Calculated properties

When a Mo-for-Cr substitution (Mo_Cr) in C15 TiCr₂ (1 out of 16) is calculated with DFT (r2SCAN), the substitution energy is 0.05 eV. When a (110)-oriented tetragonal ZrTa₂Nb₃ surface (P4/mmm) (7.0 Å thick) is calculated with hybrid DFT (HSE06), the calculated band gap is 0.00 eV.